ordered Al0.5In0.5N (Cm); PBE; enthalpy of mixing ΔH_mix from the P63mc end members InN and AlN 28.03 meV/atom
ordered Al0.875In0.125N (P3m1); PET-OMat-S (machine-learned potential); enthalpy of mixing ΔH_mix from the P63mc end members InN and AlN 36.29 meV/atom